First-principles data

formula & case & method & ½ΔP on switching, c-axis component [μC/cm2] \\
\hline
wurtzite ZnS with 50% Mg on the cation sublattice & unstressed, one Zn24Mg24S48 SQS, uniform polarity inversion across the flat-layer hexagonal state & PBEsol & 59.5 \\
wurtzite AlN co-doped with B (8.33% of cation sites) and Y (8.33% of cation sites) & unstressed, one Al40B4Y4N48 SQS, uniform polarity inversion across the flat-layer hexagonal state & PBEsol & 130.1 \\